DFT results

When trigonal Nb2VS4 in P-31m is calculated with r2SCAN+rVV10, the energy of formation is -1.38 eV/atom. When monoclinic Co6C9H14Se6 in Cm is calculated with r2SCAN meta-GGA, the energy of formation is -0.16 eV/atom. When FeWO4Cl in P4/nmm is calculated with r2SCAN+U+rVV10, the energy of formation is -1.81 eV/atom. When trigonal Zr3I4Br2 in P31m is calculated with r2SCAN meta-GGA, the energy of formation is -1.11 eV/atom. When ErHfCoSi2 in C2/m (no spin) is calculated with r2SCAN meta-GGA, the energy of formation is -0.77 eV/atom. When monoclinic CuMgCoO3 in Cm is calculated with r2SCAN+U, the energy of formation is -1.67 eV/atom. We ran r2SCAN meta-GGA on ScTiPt2 in P4/mmm and found that its energy of formation is -1.08 eV/atom. When triclinic ZnSi2Bi2 in P1 is calculated with r2SCAN+rVV10, the energy of formation is 0.07 eV/atom. We ran r2SCAN meta-GGA on Ba2MnAlN3 in P-1 and found that its energy of formation is -0.91 eV/atom. When Gd2MoO5 in Cm is calculated with r2SCAN meta-GGA, the energy of formation is -3.17 eV/atom. When orthorhombic Ba2TiSiP4 in Fddd is calculated with r2SCAN meta-GGA, the energy of formation is -1.05 eV/atom. When monoclinic K3MoCr2H12 in C2/m is calculated with r2SCAN meta-GGA, the energy of formation is -0.09 eV/atom. When monoclinic SrInO2(NO2) in P2_1/m is calculated with r2SCAN meta-GGA, the energy of formation is -1.60 eV/atom. We ran r2SCAN+rVV10 on triclinic Mg2HgO3 in P-1 and found that its energy of formation is -2.08 eV/atom. We ran r2SCAN+rVV10 on monoclinic MnV2S4 in C2/m and found that its energy of formation is -1.22 eV/atom. When monoclinic CoPd2Au6Cd9 in C2/m is calculated with r2SCAN meta-GGA, the energy of formation is -0.20 eV/atom. When CuPdTe3 in P4/nmm is calculated with r2SCAN+rVV10, the energy of formation is -0.11 eV/atom. When orthorhombic AcMnN2 in Cmce is calculated with r2SCAN meta-GGA, the energy of formation is -1.01 eV/atom. When rhombohedral V12Cu3Ga4AlN4 in R3 is calculated with r2SCAN meta-GGA, the energy of formation is -0.73 eV/atom. When Zn2HfO4 in C2/m is calculated with r2SCAN meta-GGA, the energy of formation is -2.52 eV/atom. When orthorhombic ZrAsSe in Immm is calculated with r2SCAN+D4, the energy of formation is -1.30 eV/atom. When BaSn2AsN in C2221 is calculated with r2SCAN meta-GGA, the energy of formation is -0.37 eV/atom. We ran r2SCAN meta-GGA on HfMnSn2 in Cmmm and found that its energy of formation is -0.20 eV/atom. We ran r2SCAN meta-GGA on tetragonal AlGe4 in I4_1/a and found that its energy of formation is 0.09 eV/atom. We ran r2SCAN meta-GGA on MnFe6Ga in P-6m2 and found that its energy of formation is 0.04 eV/atom. When Fe21Ga7O40 in P1 is calculated with r2SCAN meta-GGA, the energy of formation is -1.73 eV/atom. When monoclinic RuV2O6 in P2_1 is calculated with r2SCAN+U, the energy of formation is -2.06 eV/atom. We ran r2SCAN meta-GGA on Y3MgSn2 in Pmmn and found that its energy of formation is -0.69 eV/atom. We ran r2SCAN meta-GGA on PbCuO2 in Imma and found that its energy of formation is -0.97 eV/atom. We ran r2SCAN+U on MgNiFe2Mo2O8 in C2/m and found that its energy of formation is -1.92 eV/atom. When Ni2Ga2O5 in Cmcm is calculated with r2SCAN+U, the energy of formation is -1.76 eV/atom. When cubic CrSeBr in F-43m is calculated with r2SCAN+rVV10, the energy of formation is -0.94 eV/atom.